Computed values

B1 RbBr | optB86b-vdW | calculated band gap: 4.25 eV; vs measured: band gap 7.4 eV (rocksalt)